Simulation summary

At the r2SCAN+rVV10 level, sodium indium telluride (NaInTe<sub>2</sub>) (I-42d, no. 122) shows a largest squared coupling factor of the longitudinal thickness mode of 1.7 %, an e<sub>33</sub>,max of 0.21 C m⁻², a maximum e<sub>31</sub>,f of 0.44 C m⁻², a highest thin-film figure of merit for energy harvesting (e31,f²/ε) of 2.4 GPa and a hydrostatic piezoelectric charge coefficient of 0.0 pC/N.
At the r2SCAN+U level, perovskite TbVO<sub>3</sub> (Pnma, no. 62) shows a volumetric mass density of 7.55 g/cc and an E<sub>compound</sub> − E<sub>competing</sub> phases of -66 meV per atom.
At the r2SCAN+rVV10 level, the (100) facet of Sb<sub>2</sub>OSe<sub>2</sub> (C2/m, no. 12) shows a VBM depth below vacuum of 5.27 eV.
At the linear response in r2SCAN level, scandium gallium sulfide (Sc<sub>4</sub>GaS<sub>3</sub>) (P6<sub>3</sub>/mmc, no. 194) (spin-orbit: if heavy) shows a total EPC strength of 0.75.